According to r2SCAN, AcBa2I2LaO4 (Pm, no. 6) (76% unlike-species pairs, Amm2 ordering) has an energy measured from that of the Amm2 ordering with an unlike-pair fraction of 53% of -9.962 meV/atom.